Relaxed structures from a DFT study of Ge on As's site at the As core of the perfect 60° dislocation in GaAs (F-43m)

They can include metastable forms and reference structures, such as a clean host or a free molecule. Learned potentials proposed many of the starting structures, and made any amorphous part.

The defect in the dipole's cell (As287Ga288Ge, charge -1), relaxed in r2SCAN:
576
Lattice="18.9511 -19.7375 -0.8986 22.6495 19.7375 0.508 0 0 16.0337" pbc="T T T"
As 24.826 -0.432 -0.227
As 23.018 -3.708 0.014
Ga 18.335 -2.882 0
Ga 25.322 -2.869 0.016
Ga 23.182 -6.171 0.142
As 16.1 -3.755 0.088
As 20.656 -16.865 0.209
Ga 23.042 -16.034 0.209
As 23.197 -13.563 0.236
As 25.61 -10.272 0.23
Ga 20.932 -9.454 0.222
As 20.877 -6.993 0.164
As 27.959 -6.918 0.206
Ga 16.268 -6.194 0.223
As 30.337 -3.432 0.189
Ga 16.129 -16.037 0.267
As 16.281 -13.583 0.326
Ga 25.56 -12.765 0.251
Ga 18.586 -12.744 0.265
As 18.628 -10.287 0.267
Ga 27.955 -9.438 0.27
Ga 30.3 -5.99 0.272
Ga 14.072 -9.477 0.386
As 14.012 -7.057 0.392
Ga 11.624 -3.024 0.424
As 11.115 -0.648 0.378
As 11.788 -10.287 0.511
Ga 32.875 -2.738 0.494
Ga 9.478 -6.372 0.611
As 7.162 -7.051 0.725
As 9.456 -4.001 0.748
As 40.424 -0.439 0.663
As 33.5 -0.317 0.736
Ga 35.913 0.445 0.692
As 36.465 2.868 0.837
Ga 5.172 -2.854 0.887
Ga 1.2 0.436 1.048
Ga 32.14 3.973 1.007
Ga 34.448 7.046 0.96
As 5.716 -0.444 1.064
Ga 8.167 0.327 1.11
As 8.831 2.765 1.119
As 29.903 3.116 1.143
As 32.134 6.361 1.059
As 11.319 6.007 1.249
Ga 27.562 7.078 1.24
Ga 29.814 10.283 1.163
Ga 11.348 3.451 1.262
Ga 13.65 6.924 1.326
As 13.658 9.448 1.274
As 27.522 9.495 1.257
Ga 16.001 10.272 1.348
Ga 25.331 13.589 1.341
Ga 25.444 3.744 1.412
As 18.404 6.151 1.406
As 25.314 6.188 1.352
Ga 20.709 6.982 1.402
As 20.668 9.443 1.375
Ga 22.972 10.281 1.351
As 23.026 12.736 1.38
As 16.063 12.761 1.354
Ga 18.423 13.557 1.396
As 25.502 16.038 1.419
As 16.251 2.832 1.462
As 23.211 2.86 1.503
Ga 18.55 3.684 1.491
As 18.619 16.02 1.458
Ga 20.995 16.862 1.466
As 14.452 -0.542 1.55
Ga 16.676 0.382 1.669
Ga 23.621 0.422 1.733
As 21.368 -0.441 1.751
As 28.277 -0.354 1.775
As 19.521 -3.718 2.027
Ga 21.795 -2.882 1.988
As 26.606 -3.654 2.064
Ga 14.923 -2.928 2.072
Ga 28.95 -2.768 2.122
Ga 30.27 0.911 2.065
Ga 19.547 -16.028 2.221
Ga 22.048 -12.738 2.24
As 22.097 -10.27 2.229
Ga 24.427 -9.452 2.224
As 17.423 -7.015 2.227
As 24.391 -6.975 2.162
Ga 19.7 -6.172 2.16
Ga 26.717 -6.135 2.186
As 17.206 -16.886 2.258
As 19.716 -13.568 2.262
Ga 15.186 -12.729 2.345
As 29.12 -10.314 2.293
Ga 17.487 -9.46 2.275
As 31.476 -6.884 2.307
As 15.202 -10.295 2.374
Ga 12.867 -6.254 2.412
As 12.741 -3.844 2.408
Ga 10.642 -9.514 2.539
Ga 33.853 -6.121 2.453
As 34.013 -3.636 2.505
As 10.612 -7.119 2.597
Ga 36.45 -2.863 2.569
As 36.966 -0.433 2.686
Ga 39.352 0.419 2.676
Ga 6.072 -6.203 2.753
Ga 8.458 -3.038 2.783
Ga 32.571 0.732 2.784
As 6.168 -3.785 2.855
Ga 35.466 3.79 2.861
As 35.543 6.211 2.942
As 2.271 -0.42 3.044
As 33.174 3.087 2.979
Ge 9.088 -0.722 3.062
Ga 4.663 0.417 3.074
As 5.224 2.852 3.106
Ga 7.681 3.618 3.136
Ga 30.999 7.121 3.087
As 30.967 9.52 3.145
Ga 28.761 3.91 3.165
As 7.765 6.115 3.161
As 28.719 6.315 3.227
Ga 10.143 6.892 3.233
As 12.664 2.7 3.306
As 24.111 9.454 3.347
Ga 12.488 10.321 3.257
Ga 26.392 10.306 3.277
As 26.424 12.737 3.327
Ga 13.158 0.218 3.449
As 26.599 2.916 3.422
Ga 14.977 3.632 3.421
As 14.879 6.123 3.353
As 21.882 6.159 3.412
Ga 17.203 6.965 3.397
Ga 24.159 7.007 3.361
As 17.179 9.444 3.361
Ga 19.507 10.263 3.38
As 19.57 12.729 3.398
Ga 21.9 13.564 3.394
Ga 24.433 16.887 3.439
As 19.765 2.857 3.52
Ga 22.037 3.703 3.492
As 22.095 16.02 3.459
As 17.905 -0.446 3.723
Ga 20.161 0.409 3.714
Ga 27.045 0.501 3.727
As 24.826 -0.432 3.782
As 23.017 -3.708 4.022
Ga 18.334 -2.881 4.008
Ga 25.322 -2.869 4.024
As 16.099 -3.755 4.093
As 20.655 -16.865 4.216
Ga 23.042 -16.034 4.209
As 23.197 -13.563 4.243
As 25.61 -10.272 4.239
Ga 20.932 -9.454 4.23
As 20.877 -6.993 4.172
As 27.959 -6.917 4.215
Ga 16.267 -6.194 4.231
Ga 23.182 -6.171 4.15
As 30.337 -3.432 4.198
Ga 16.129 -16.037 4.275
As 16.281 -13.583 4.334
Ga 25.561 -12.765 4.259
Ga 18.586 -12.743 4.273
As 18.627 -10.287 4.274
Ga 27.955 -9.438 4.278
Ga 30.3 -5.99 4.281
Ga 14.072 -9.477 4.394
As 14.011 -7.056 4.397
Ga 11.631 -2.989 4.435
As 11.149 -0.63 4.375
As 11.788 -10.288 4.519
Ga 32.874 -2.738 4.503
Ga 9.479 -6.358 4.634
As 7.165 -7.048 4.732
As 9.462 -3.985 4.74
As 40.423 -0.439 4.671
As 33.498 -0.317 4.745
Ga 35.911 0.445 4.701
As 36.464 2.867 4.845
Ga 5.17 -2.853 4.875
Ga 8.176 0.313 5.018
Ga 32.14 3.973 5.015
Ga 34.448 7.046 4.968
As 5.71 -0.447 5.087
Ga 1.199 0.436 5.053
As 32.134 6.36 5.068
As 8.833 2.75 5.158
As 29.904 3.115 5.151
Ga 27.563 7.079 5.249
Ga 29.816 10.286 5.172
Ga 11.345 3.449 5.267
As 11.319 6.006 5.256
Ga 13.65 6.924 5.332
As 13.658 9.448 5.283
As 27.524 9.497 5.265
Ga 25.331 13.589 5.347
Ga 25.445 3.745 5.42
As 18.405 6.152 5.415
As 25.315 6.189 5.361
Ga 20.709 6.982 5.411
As 20.668 9.443 5.384
Ga 16.001 10.272 5.356
Ga 22.973 10.281 5.359
As 23.026 12.736 5.389
As 16.063 12.761 5.362
Ga 18.423 13.557 5.405
As 25.502 16.037 5.428
As 16.254 2.831 5.468
As 23.211 2.861 5.512
Ga 18.551 3.686 5.498
As 18.619 16.02 5.466
Ga 20.995 16.862 5.473
As 14.479 -0.545 5.559
Ga 16.693 0.382 5.691
Ga 23.621 0.422 5.742
As 21.368 -0.44 5.761
As 28.276 -0.354 5.784
As 19.522 -3.718 6.034
Ga 21.795 -2.881 5.996
As 26.606 -3.654 6.073
Ga 14.933 -2.93 6.084
Ga 28.949 -2.768 6.131
Ga 30.27 0.91 6.073
Ga 19.547 -16.027 6.227
Ga 22.047 -12.738 6.247
As 22.097 -10.27 6.236
Ga 24.426 -9.452 6.232
As 17.423 -7.015 6.235
As 24.39 -6.975 6.17
Ga 19.7 -6.172 6.168
Ga 26.717 -6.135 6.195
As 17.206 -16.886 6.266
As 19.716 -13.567 6.269
As 29.12 -10.315 6.302
Ga 17.487 -9.46 6.283
As 31.476 -6.885 6.316
Ga 15.186 -12.729 6.353
As 15.203 -10.295 6.382
Ga 12.873 -6.261 6.423
As 12.75 -3.852 6.406
Ga 10.644 -9.519 6.548
Ga 33.853 -6.122 6.462
As 34.012 -3.636 6.513
As 10.618 -7.125 6.607
Ga 36.449 -2.863 6.577
As 36.967 -0.433 6.694
Ga 39.351 0.419 6.684
Ga 6.08 -6.198 6.759
Ga 8.472 -3.079 6.786
Ga 32.571 0.733 6.795
As 6.165 -3.77 6.857
Ga 35.467 3.79 6.87
As 33.174 3.088 6.988
As 35.544 6.211 6.951
As 9.064 -0.71 7.092
As 2.257 -0.419 7.058
Ga 4.641 0.425 7.072
As 5.214 2.857 7.113
Ga 7.664 3.626 7.142
Ga 30.999 7.119 7.096
Ga 28.761 3.909 7.173
As 7.762 6.12 7.173
As 28.72 6.315 7.235
Ga 10.142 6.89 7.239
As 30.968 9.519 7.153
As 12.664 2.7 7.306
Ga 12.487 10.32 7.266
Ga 26.396 10.311 7.285
As 26.429 12.745 7.335
Ga 13.134 0.223 7.412
As 26.599 2.917 7.43
Ga 14.982 3.628 7.427
As 14.877 6.119 7.36
As 21.883 6.161 7.42
Ga 17.202 6.963 7.405
Ga 24.161 7.01 7.369
As 17.178 9.442 7.369
As 24.114 9.458 7.355
Ga 19.506 10.262 7.388
As 19.569 12.728 7.406
Ga 21.899 13.563 7.402
Ga 24.43 16.887 7.446
As 19.767 2.857 7.528
Ga 22.038 3.705 7.5
As 22.093 16.02 7.468
As 17.914 -0.448 7.739
Ga 20.167 0.411 7.728
Ga 27.044 0.501 7.736
As 24.826 -0.431 7.791
As 23.017 -3.707 8.03
Ga 18.339 -2.883 8.019
Ga 25.322 -2.868 8.032
As 16.105 -3.758 8.105
As 20.651 -16.863 8.225
Ga 23.036 -16.031 8.218
As 25.608 -10.27 8.248
Ga 20.932 -9.454 8.238
As 20.877 -6.993 8.18
As 27.959 -6.918 8.224
Ga 16.272 -6.196 8.241
Ga 23.182 -6.17 8.158
As 30.337 -3.433 8.207
Ga 16.13 -16.037 8.283
As 16.281 -13.583 8.342
As 23.195 -13.561 8.252
Ga 25.558 -12.762 8.269
Ga 18.586 -12.743 8.281
As 18.628 -10.287 8.282
Ga 27.955 -9.439 8.287
Ga 30.3 -5.99 8.289
Ga 14.074 -9.48 8.403
As 14.016 -7.06 8.408
Ga 11.649 -3.021 8.432
As 11.141 -0.646 8.41
As 11.79 -10.29 8.528
Ga 32.875 -2.738 8.511
Ga 9.478 -6.363 8.635
As 7.164 -7.046 8.74
As 40.418 -0.439 8.682
Ga 35.912 0.445 8.709
As 9.47 -3.982 8.754
As 33.5 -0.317 8.755
Ga 5.174 -2.857 8.886
As 36.465 2.866 8.853
Ga 32.141 3.972 9.024
Ga 34.449 7.043 8.978
As 5.705 -0.44 9.083
Ga 8.139 0.318 9.074
Ga 1.19 0.439 9.065
As 32.135 6.36 9.076
As 8.823 2.739 9.153
As 29.904 3.114 9.159
Ga 29.817 10.286 9.179
Ga 11.355 3.44 9.275
As 11.316 5.998 9.264
Ga 13.649 6.918 9.341
Ga 27.563 7.08 9.256
As 13.656 9.443 9.291
As 27.525 9.499 9.273
Ga 25.445 3.746 9.429
As 18.404 6.15 9.423
As 25.315 6.191 9.369
Ga 20.709 6.982 9.419
As 20.669 9.443 9.392
Ga 16 10.269 9.364
Ga 22.973 10.282 9.367
As 23.028 12.738 9.396
As 16.061 12.759 9.37
Ga 18.422 13.555 9.413
Ga 25.333 13.59 9.355
As 25.503 16.04 9.435
As 16.251 2.83 9.477
As 23.212 2.861 9.52
Ga 18.551 3.683 9.506
As 18.617 16.019 9.475
Ga 20.992 16.862 9.482
As 14.449 -0.55 9.553
Ga 16.674 0.379 9.688
As 21.371 -0.441 9.772
As 28.277 -0.354 9.792
Ga 23.623 0.423 9.753
As 19.524 -3.719 10.045
Ga 21.797 -2.882 10.006
As 26.606 -3.654 10.081
Ga 14.935 -2.93 10.09
Ga 28.95 -2.768 10.139
Ga 30.27 0.909 10.084
Ga 19.544 -16.025 10.238
As 22.096 -10.269 10.245
Ga 24.424 -9.448 10.24
As 17.425 -7.016 10.245
As 24.39 -6.972 10.178
Ga 19.702 -6.173 10.177
Ga 26.717 -6.134 10.203
As 17.205 -16.885 10.275
As 19.714 -13.566 10.278
Ga 22.045 -12.737 10.256
As 29.119 -10.319 10.31
Ga 17.489 -9.462 10.293
As 31.475 -6.887 10.324
Ga 15.187 -12.731 10.362
As 15.204 -10.297 10.391
Ga 12.874 -6.264 10.429
As 12.752 -3.853 10.419
Ga 33.852 -6.123 10.47
As 34.012 -3.637 10.522
Ga 10.643 -9.517 10.554
As 10.616 -7.121 10.612
Ga 36.448 -2.864 10.586
As 36.965 -0.433 10.703
Ga 39.347 0.42 10.694
Ga 6.078 -6.203 10.769
Ga 8.466 -3.094 10.805
Ga 32.571 0.732 10.803
As 6.16 -3.773 10.869
Ga 35.468 3.787 10.878
As 33.175 3.087 10.996
As 35.545 6.208 10.959
As 9.053 -0.727 11.107
As 2.266 -0.417 11.06
Ga 4.651 0.43 11.089
As 5.21 2.86 11.122
Ga 31 7.12 11.104
Ga 7.66 3.616 11.152
Ga 28.761 3.909 11.181
As 7.762 6.112 11.177
As 28.72 6.315 11.243
Ga 10.141 6.886 11.248
As 30.968 9.519 11.161
As 12.667 2.698 11.321
Ga 12.487 10.317 11.274
Ga 26.396 10.31 11.294
As 26.427 12.744 11.344
Ga 13.148 0.222 11.437
As 26.599 2.917 11.439
Ga 14.984 3.629 11.438
As 14.877 6.119 11.37
As 21.883 6.16 11.428
Ga 17.203 6.963 11.413
Ga 24.161 7.009 11.377
As 17.178 9.442 11.377
As 24.114 9.458 11.364
Ga 19.507 10.262 11.396
As 19.57 12.728 11.414
Ga 21.9 13.564 11.41
As 19.765 2.857 11.537
Ga 22.038 3.704 11.509
As 22.095 16.021 11.476
Ga 24.433 16.888 11.454
As 17.901 -0.449 11.74
Ga 20.159 0.409 11.732
Ga 27.046 0.501 11.744
As 24.828 -0.431 11.799
As 23.019 -3.707 12.04
Ga 18.336 -2.883 12.026
Ga 25.323 -2.869 12.041
As 16.101 -3.757 12.113
As 20.651 -16.863 12.234
Ga 23.036 -16.03 12.233
Ga 20.932 -9.455 12.248
As 20.878 -6.994 12.19
As 27.959 -6.918 12.231
Ga 16.271 -6.196 12.249
Ga 23.183 -6.171 12.168
As 30.337 -3.433 12.214
Ga 16.13 -16.037 12.293
As 23.195 -13.56 12.259
Ga 25.557 -12.759 12.272
Ga 18.586 -12.743 12.291
As 18.628 -10.287 12.292
As 25.608 -10.268 12.253
Ga 27.955 -9.439 12.294
Ga 30.3 -5.99 12.297
As 16.281 -13.583 12.352
Ga 14.074 -9.48 12.411
As 14.015 -7.059 12.416
Ga 11.644 -3.021 12.446
As 11.14 -0.645 12.412
As 11.79 -10.292 12.533
Ga 32.875 -2.738 12.519
Ga 9.477 -6.365 12.645
As 7.163 -7.047 12.75
As 40.421 -0.439 12.687
Ga 35.913 0.445 12.719
As 9.467 -3.985 12.771
As 33.501 -0.317 12.763
Ga 5.172 -2.858 12.902
As 36.465 2.867 12.863
Ga 32.141 3.972 13.032
Ga 34.45 7.042 12.983
As 5.702 -0.441 13.097
Ga 8.135 0.32 13.089
Ga 1.195 0.438 13.071
As 32.135 6.36 13.084
As 8.823 2.74 13.162
As 29.904 3.114 13.167
Ga 29.817 10.285 13.188
Ga 11.356 3.439 13.289
As 11.316 5.998 13.274
Ga 27.563 7.079 13.265
As 13.656 9.443 13.299
As 27.524 9.498 13.282
Ga 25.445 3.745 13.437
As 18.404 6.15 13.431
As 25.315 6.19 13.377
Ga 13.649 6.918 13.351
Ga 20.709 6.981 13.428
As 20.669 9.443 13.401
Ga 16 10.269 13.373
Ga 22.973 10.282 13.376
As 23.027 12.737 13.405
As 16.062 12.759 13.379
Ga 18.422 13.555 13.421
Ga 25.333 13.59 13.365
As 25.502 16.04 13.444
As 16.251 2.831 13.487
As 23.211 2.861 13.529
Ga 18.551 3.683 13.516
As 18.618 16.019 13.483
Ga 20.994 16.862 13.49
As 14.445 -0.546 13.572
Ga 16.673 0.38 13.696
As 21.367 -0.441 13.777
As 28.278 -0.355 13.8
Ga 23.621 0.422 13.759
Ga 21.796 -2.882 14.014
As 19.522 -3.718 14.052
As 26.606 -3.655 14.09
Ga 14.93 -2.931 14.1
Ga 28.95 -2.769 14.147
Ga 30.27 0.91 14.095
Ga 19.547 -16.027 14.248
Ga 24.426 -9.452 14.25
As 24.391 -6.975 14.187
Ga 19.701 -6.173 14.185
Ga 26.717 -6.135 14.212
As 17.206 -16.886 14.284
As 19.716 -13.567 14.287
Ga 22.048 -12.738 14.267
As 22.097 -10.271 14.254
As 29.12 -10.315 14.317
Ga 17.488 -9.461 14.301
As 17.424 -7.015 14.254
As 31.476 -6.885 14.332
Ga 15.186 -12.729 14.371
As 15.203 -10.296 14.4
Ga 12.872 -6.262 14.437
As 12.747 -3.851 14.432
Ga 33.853 -6.122 14.478
As 34.013 -3.637 14.53
Ga 10.644 -9.523 14.559
As 10.618 -7.129 14.616
Ga 36.45 -2.863 14.594
As 36.968 -0.433 14.711
Ga 39.353 0.419 14.702
Ga 6.075 -6.204 14.78
Ga 8.459 -3.093 14.823
Ga 32.571 0.731 14.809
As 6.154 -3.777 14.883
Ga 35.466 3.79 14.887
As 33.174 3.087 15.005
As 35.543 6.211 14.968
As 9.018 -0.723 15.119
As 2.264 -0.418 15.066
Ga 4.648 0.427 15.109
As 5.215 2.859 15.131
Ga 30.999 7.119 15.112
Ga 7.663 3.634 15.159
Ga 28.761 3.909 15.189
As 7.761 6.126 15.179
As 30.967 9.518 15.17
As 12.664 2.698 15.334
As 28.719 6.314 15.251
Ga 10.142 6.891 15.258
Ga 12.488 10.32 15.282
Ga 26.394 10.308 15.303
As 26.599 2.916 15.447
Ga 14.981 3.629 15.448
As 14.877 6.119 15.379
As 21.882 6.16 15.437
Ga 17.203 6.963 15.422
Ga 24.16 7.008 15.386
As 17.178 9.442 15.386
As 24.113 9.456 15.372
Ga 19.506 10.262 15.405
As 19.57 12.728 15.423
As 26.425 12.742 15.353
Ga 21.899 13.563 15.419
Ga 13.138 0.219 15.46
As 19.765 2.857 15.546
Ga 22.037 3.704 15.517
As 22.094 16.02 15.484
Ga 24.432 16.887 15.466
As 17.904 -0.448 15.747
Ga 20.16 0.41 15.739
Ga 27.045 0.5 15.751
